Compound	System	Method	Remark	Change in ionization potential relative to the bare film (from the bulk VBM, averaged over both surfaces) [eV]
unsupported (111) nanosheet comprising 5 cationic layers of orthorhombic Pca21-ZrO$_{2}$	polar axis c, in-plane lattice relaxed, with areas as cut, with 1 × (OH⁻ added on the positive face and H⁺ added on the negative face) per 46 Å² cell	one-shot HSE06 on r²SCAN+rVV10 orbitals and geometries	not checked against measurements; sensitive to the arrangement of H	-0.92